Q: What does PBEsol on HSE06 geometries give for As substituting for O (As_O) in bixbyite diindium trioxide (No. 206) (charge +2, spin 1/2, about C1 symmetry, nucleus: In with 6 O at 2.10 to 2.24 Å, 3.27 Å from the atom with the most spin) (remark: this charge is never the stable one; the isotropic part lacks core polarization)?
A: The ¹¹⁵In isotropic hyperfine constant is 42.5 MHz and the ¹¹⁵In anisotropic HF coupling A_aniso (A∥ = A_iso + 2A_aniso) is 2.76 MHz.